Formula, Symmetry, Functional, Remark, Result
barium monouranate (BaUO₄), No. 57, r2SCAN meta-GGA, -, C11 139 GPa; C12 63.1 GPa; C13 76.5 GPa; C22 185 GPa; C23 47.0 GPa; C33 207 GPa
RhGa5, I4/mcm, r2SCAN meta-GGA, -, V/N 16.7 Å³/atom
Rb₂Pb₂BiSb, No. 156, r2SCAN+rVV10, -, average partial charge on rubidium by Bader partitioning 0.72 e; average partial charge on lead by Bader partitioning -0.05 e; average partial charge on bismuth by Bader partitioning -0.63 e; average partial charge on antimony by Bader partitioning -0.72 e
Pb₂HgO₂IBr, No. 8, r2SCAN+rVV10, -, electric field gradient Vzz at I -9.31 ×10²¹ V/m²; electric field gradient asymmetry η at the iodine nucleus 0.93; magnitude of the I quadrupole coupling constant 155 MHz; highest NQR transition frequency for I 41.4 MHz; electric field gradient Vzz at Br 4.18 ×10²¹ V/m²; electric field gradient asymmetry η at the bromine nucleus 0.20
C12H8Cl5NO, P-1, r2SCAN+rVV10, -, electron density-of-states effective mass 7.7 mₑ; electron effective density of states (Nc) at room temperature 5.4e+20 cm^-3; splitting between the lowest and second-lowest conduction bands 0.01 eV; hole effective mass mh* 6.4 mₑ; mdh* 5.7 mₑ; effective density of states for holes at room temperature 3.4e+20 cm^-3
ZrZnGa, P63/mmc, r2SCAN meta-GGA, -, bare intraband plasma frequency ħω_p 3.99 eV; minimum Drude plasma frequency over polarization directions 2.99 eV; lowest plasmon energy 15.87 eV; solar absorptance of an opaque sample 49 %; light transmittance τv of a 10 nm layer 26 %; hyperbolic bandwidth 0.00 eV
ZrNbW4, F-43m, r2SCAN meta-GGA, -, intraband plasma frequency 4.90 eV; Fermi-surface rms average of vF 6.13 ×10⁵ m/s; interconnect figure of merit ρλ 13.1 ×10⁻¹⁶ Ω m²
Pt₄SiB, No. 12, r2SCAN meta-GGA, "metallic, and in good metals electrons carry most of the heat", "B/G 4.18; longitudinal speed of sound 4.46 km s⁻¹; transverse sound velocity 1.90 km s⁻¹; Debye-averaged speed of sound 2.14 km s⁻¹; characteristic Debye temperature Θ 264 K; κph,min 0.78 W/(m·K)"
sillenite-type Bi₁₂O₁₆(PO₄), -, r2SCAN meta-GGA, "metallic, and in good metals electrons carry most of the heat", "B/G 1.94; longitudinal speed of sound 3.29 km s⁻¹; transverse sound velocity 1.82 km s⁻¹; Debye-averaged speed of sound 2.02 km s⁻¹; characteristic Debye temperature Θ 238 K; κph,min 0.60 W/(m·K)"
Sr₂FeSbO₆, No. 12, r2SCAN+U shifted to the HSE06 gap, -, "n (λ = 589 nm, E at 59° to b) 2.07; n (λ = 589 nm, E at 43° to b) 2.07; 589 nm refractive index for polarization 27° off the c-axis 2.09"
Sr₂Ni₂Ga₃, No. 12, r2SCAN meta-GGA, -, minimum Ni–Ga interatomic distance 2.42 Å; minimum Sr–Ni interatomic distance 3.00 Å
RbGd₂CuS₄, No. 63, r2SCAN meta-GGA, -, incompressibility 56 GPa